Simulation summary

[DFT (PBEsol)] Zr2NbC in P63/mmc, keeping the Zr2VC lattice: mean nearest-neighbour (NN) spacing = 2.429 Å, average Nb-site bond length (12 nearest neighbors) = 3.074 Å
[optB88-vdW] AgInTcCl6 in R3: theoretical bandgap energy = 0.00 eV